Calculated properties

N_O in low-density a-InGaZnO4 (4.75 g/cm³), O site with Ga–O = 1.82 Å and In–O = 2.15, 2.16 Å before defect formation by HISS (remark: a learned potential made the glass; not checked against measurements, and a related check on crystals missed; one site in one model) → transition level (+/−) below Ec 1.67 eV, transition level (+/−) above Ev 1.88 eV
amorphous SiO2 with 4.1 Si-CH3 per nm², C atom (in CH3; bonded to 3 H, and to Si of the surface) of reacted GaMe3 (split into C2H6Ga (on O) and CH3 (on Si)), coverage 0.69 per nm² by PBEsol ΔSCF on r2SCAN+rVV10 geometries (remark: not checked against measurements; one small patch, and a learned potential made the glass; other products may be lower) → C 1s XPS chemical shift vs. gas-phase Ga(CH3)3 (C bonded to 3 H and Ga) -0.41 eV